| Compound | Case | Method | Remark | Result |
|---|---|---|---|---|
| diamond(111), with one H on each top C atom | etch step (*C)3CH + HF(g) → (*C)2CHF + *CH (HF breaking the C-C back bond), 0.88 nm² cell | transition-state theory on HSE06-D3(BJ)//r²SCAN+rVV10 with a ωB97M-V cluster correction | r2SCAN+rVV10 missed its lab check on barriers | log base 10 of the number of barrier crossings per second per open site from the gas at 25 °C and 1 Torr -94.7; log base 10 of the number of barrier crossings per second per open site from the gas at 250 °C and 1 Torr -52.9; log base 10 of the number of barrier crossings per second per open site from the gas at 600 °C and 1 Torr -30.6; decadic logarithm of the barrier-crossing rate constant in s⁻¹ from the adsorbed state at 25 °C -88.3 |
| α-Al2O3 | C incorporated on the O sublattice, spin-polarized, total moment 1 μB at charge state +1 and 2 μB at charge state 0 | HISS | one charge is never the lowest (negative U) | configuration-coordinate difference ΔQ between the q = +1 and q = 0 equilibrium geometries 3.96 amu^½ Å; maximum atomic displacement between charge states +1 and 0 0.68 angstrom |
| H3PO4-promoted Si–N hydrolysis of the silicon nitride model cluster Si(NH2)3-N(SiH3)2 in water | associative pathway, 3 additional explicit waters, etchant concentration 1 mol/L | r²SCAN-D4/SMD//B3LYP-D4 | this method missed its lab check; the change with temperature is unreliable; probably overstates the barrier, as another protonated group would leave first; another of the molecules may react from a side branch more easily; ωB97M-V's Si-N barriers are far below those from measured etch rates | log10 of the per-bond transition state theory rate in s⁻¹ at 80 °C in 1 M etchant 3.9; log10 of the per-bond transition state theory rate in s⁻¹ at 160 °C in 1 M etchant 5.5 |
| the gas-phase ligand exchange ScBr3 + SiH2I2 → ScBr2I + SiH2BrI | - | PBE0-D3(BJ)//ωB97X-D3(BJ) | not checked against measurements | enthalpy of the singlet transition state relative to the separated reactants at 298 K 3.3 kJ mol⁻¹ |